1. Mg2AlVO6 [Cc]: PBE theoretical density 3.151 g/cm³, average distance from each atom to its closest neighbor 1.804 Å, unit-cell parameter a 10.56 Å, unit-cell edge length b 8.446 Å, lattice parameter c 5.713 Å, β (conventional cell) 112.9 deg
2. BaSrTi2O6 [P4/mmm]: PBEsol theoretical density 5.681 g/cm³, average distance from each atom to its closest neighbor 2.119 Å, unit-cell parameter a 3.935 Å, lattice parameter c 7.866 Å, Ti-site bond length averaged over the 6 nearest neighbours 1.967 Å